the near-interfacial Ga-on-In defect (H added) in Al2O3 (amorphous) on In2O3(001) (bixbyite) (3.7 Å into the bixbyite In2O3 from interface 1) was studied in DFT-HSE06 (remark: one site in one model; shallow levels aren't counted), where its stable charge across the gap of bixbyite In2O3 equals 1 e.